{"formula": "wurtzite gallium(III) nitride", "case": "missing gallium atom adjacent to a germanium-for-gallium substitution, charge +1, spin 3/2, about C1 symmetry, nucleus: Ga with 4 N at 1.93 to 1.94 Å, 1.93 Å from the atom with the most spin", "xc": "PBEsol on HSE06 geometries", "remark": "the ground state is unsure; the isotropic part lacks core polarization", "isotropic ⁶⁹Ga hyperfine coupling a [MHz]": -29.9, "axial ⁶⁹Ga hyperfine coupling b (A∥ = a + 2b) [MHz]": -0.73}
{"formula": "beta-Ga2O3", "sg": "C2/m", "case": "C on O's site next to a vacancy of O, charge +1, spin 1/2, on the O site with 3 Ga at a mean 1.91 Å and the O site with 4 Ga at a mean 2.01 Å, about Cs symmetry, nucleus: Ga with 4 O at 1.79 to 2.04 Å, part of the defect, 4.96 Å from the atom with the most spin", "xc": "DD-PBE0 on HSE06 geometries", "remark": "this charge is never the stable one; the isotropic part lacks core polarization", "isotropic ⁶⁹Ga hyperfine coupling a [MHz]": 0.09, "axial ⁶⁹Ga hyperfine coupling b (A∥ = a + 2b) [MHz]": 0.14}
{"formula": "InGaZnO4", "sg": "P2/m", "case": "Co on Ga's site, Ga and Zn ordered in rows, charge +1, spin 3/2, about Cs symmetry, nucleus: Ga with 5 O at 1.86 to 2.14 Å, 3.32 Å from the atom with the most spin, mean of 2 alike", "xc": "DD-PBE0 on HSE06 geometries", "remark": "the ground state is unsure; the isotropic part lacks core polarization", "isotropic ⁶⁹Ga hyperfine coupling a [MHz]": 5.42, "axial ⁶⁹Ga hyperfine coupling b (A∥ = a + 2b) [MHz]": 1.22}